Computed values

| formula | case | functional | remark | shortest bond length Ti-I [Å] | longest bond length Ti-I [Å] | shortest bond length Ti-Si (to the surface) [Å] | longest bond length Ti-Si (to the surface) [Å] | shortest bond length Ti-Ni (to the surface) [Å] | longest bond length Ti-Ni (to the surface) [Å] |
|---|---|---|---|---|---|---|---|---|---|
| bare, unpassivated NiSi(010) (space group No. 62, Pnma setting, b shortest) | Ti atom (bonded to 4 I, and to 3 Si and 4 Ni of the surface) of intact adsorbed TiI4, adsorbed at an areal density of 0.89/nm² | r2SCAN+rVV10 | the thin slab distorts; the surface is metastable, as it has a lower form; partly dissociated, with a bond stretched by over 18%; at best metastable, as a reacted form is lower | 2.81 | 3.12 | 2.50 | 2.95 | 2.68 | 3.20 |